Simulation summary

At the GW (G0W0@r2SCAN) level, Ga4BPAs4 (space group Imm2, orthorhombic) (-1% isotropic strain within the (100) plane) shows a calculated smallest valence-to-conduction band gap at the same k-point of 0.868 eV.
According to HSE, BaCaCu4O6 (space group P21/m, monoclinic) has a calculated smallest valence-to-conduction band gap at the same k-point of 0.963 eV.
According to HSE06+D3, C14H18Au2Cl4N2 (space group C2/m, monoclinic) (+0.75% isotropic strain within the (001) plane) has a calculated smallest valence-to-conduction band gap at the same k-point of 2.776 eV, an E_strained − E_unstrained of 0.015 meV per atom and a mean biaxial stress (tension positive) of 0.181 GPa.
According to mBEEF, Cd2Hg2Te3S (space group P1, triclinic) (ε_[001] = -1%, uniaxial) has a calculated smallest valence-to-conduction band gap at the same k-point of 0.285 eV.